First-principles data

- orthorhombic TiCoAl2 (space group Pmn21): PBEsol energy of formation -0.41 eV/atom
- Ba3Ti2PbO9 (space group Cmmm): r2SCAN energy of formation -2.93 eV/atom
- rhombohedral RuWN2 (space group R-3m): PET-OMAD-S (machine-learned potential) energy of formation 0.27 eV/atom
- orthorhombic CsCu2Br3 (space group Cmcm): WC (remark: doubtful: it relaxed to a cell whose proportions differ from the given one's by over 8%) energy of formation -0.94 eV/atom
- monoclinic Li4GeSiSe6 (space group Cm): r2SCAN+rVV10 (remark: doubtful: it includes the strain energy of another functional's geometry) energy of formation -0.94 eV/atom
- NaLaRu2O6 (space group Fm-3m): PBE energy of formation -1.64 eV/atom
- trigonal Zr2S3Se (space group P3m1): rev-vdW-DF2 energy of formation -1.62 eV/atom
- orthorhombic Au4PbSiP4 (space group Amm2): vdW-DF2 energy of formation 0.09 eV/atom
- rhombohedral Cr3FeSi4 (space group R3): PBEsol energy of formation -0.42 eV/atom
- monoclinic As2SeTe2 (space group C2/m): PET-OMat-S+D3(BJ) (machine-learned potential) energy of formation 0.00 eV/atom
- rhombohedral LiBiPb2O6 (space group R3): r2SCAN (remark: doubtful: it includes the strain energy of another functional's geometry) energy of formation -1.26 eV/atom
- trigonal Ti2NbN3 (space group P-3m1): r2SCAN (remark: doubtful: it includes the strain energy of another functional's geometry) energy of formation -1.71 eV/atom
- orthorhombic TiZr2NbSi4 (space group Pmm2): PBE energy of formation -0.48 eV/atom
- monoclinic NbVNi6 (space group C2/m): MACE-MPA-0 (machine-learned potential) energy of formation -0.26 eV/atom
- orthorhombic YInAl2N4 (space group Pmmm): MACE-MPA-0 (machine-learned potential) energy of formation -0.67 eV/atom
- rhombohedral In3GaS6 (space group R3): PBE+D3(BJ) energy of formation -0.65 eV/atom
- monoclinic TiNb2Mo5 (space group Cm): LDA (remark: doubtful: it includes the strain energy of another functional's geometry) energy of formation -0.10 eV/atom
- monoclinic VPtS2Se2 (space group C2/m): PET-OMat-S (machine-learned potential) (remark: doubtful: it includes the strain energy of another functional's geometry) energy of formation -0.46 eV/atom
- SbAlNP (space group R3m): LDA energy of formation -0.37 eV/atom
- Hf4ZrTa5Si6 (space group P3): PBEsol energy of formation -0.66 eV/atom
- monoclinic Ba2FeAs2O8 (space group C2/m): PBE+U energy of formation -2.39 eV/atom
- Ga2AlNAs2 (space group Cm): PBEsol energy of formation -0.35 eV/atom
- rhombohedral CoNiGe4 (space group R-3m): PET-OMat-S (machine-learned potential) energy of formation -0.16 eV/atom
- trigonal InGa2As2Sb (space group P3m1): PET-OMat-S (machine-learned potential) energy of formation -0.17 eV/atom
- Mg2CdZn2Te5 (space group Imm2): LDA (remark: doubtful: it includes the strain energy of another functional's geometry) energy of formation -0.54 eV/atom
- tetragonal Ge2HfSnO6 (space group P4/mmm): LDA (remark: doubtful: it includes the strain energy of another functional's geometry) energy of formation -1.84 eV/atom
- cubic Na3CaYSe4 (space group P-43m): LDA (remark: doubtful: it includes the strain energy of another functional's geometry) energy of formation -1.23 eV/atom
- trigonal VHf2Se6 (space group P-3m1): LDA energy of formation -1.12 eV/atom
- tetragonal Ge3C (space group P-4m2): r2SCAN+D3(BJ) (remark: doubtful: it includes the strain energy of another functional's geometry) energy of formation 0.52 eV/atom
- trigonal CdZnS2 (space group P3m1): PBE energy of formation -0.71 eV/atom
- trigonal MgGeN2 (space group P3m1): PET-OMAD-S (machine-learned potential) energy of formation -0.49 eV/atom
- trigonal SrMg2Bi2 (space group P-3m1): r2SCAN energy of formation -0.76 eV/atom